Computed values

Formula; Method; Remark; Result
gas-phase reaction MoMe6 + NH3 → MoMe5(NH2) + CH4; CCSD(T)//PBE0-D3(BJ); "not checked against measurements; the barrier from the reactants' complex may be much higher"; one-step barrier height in enthalpy at 298 K with respect to the free reactants 76.6 kJ mol⁻¹
gas-phase reaction SbH2(NEt2) → SbH2(NHEt) + C2H4; r²SCAN-D4//PBE0-D3(BJ); not checked against measurements; single-step barrier height in enthalpy at 298 K 232.6 kJ mol⁻¹